We ran r²SCAN ΔSCF on substitutional Ge in cubic diamond (C) (charge 0, atom: C with 3 C at 1.51 Å and 1 Ge at 1.77 Å, 1.8 Å from the defect) (remark: such values missed their lab check; r2SCAN's shift here is over 25% off that measured for like bonds) and found that its ΔBE(C 1s) vs. defect-free bulk is -1.09 eV, its C 1s BE shift due to initial-state effects, relative to the perfect lattice is -1.05 eV and its core-hole screening component of the carbon 1s XPS chemical shift vs. the defect-free crystal is -0.04 eV.
We ran r²SCAN+rVV10 on a surface O atom (bonded to H and Si, and to Al of the adsorbate; 0.4 Å below the adsorbate-free surface's top heavy atom) beside intact adsorbed AlMe2(OiPr) on dehydrated amorphous SiO2 with strained, exposed Si sites and 1.4 free OH/nm² (coverage = 0.69/nm2) (remark: one small patch, and a learned potential made the glass; the surface is metastable, as it has a lower form; at best metastable, as a reacted form is lower) and found that its oxygen–hydrogen bond length is 0.97 Å, its oxygen–silicon bond length is 1.71 Å and its O–Al(ads) bond length is 1.93 Å.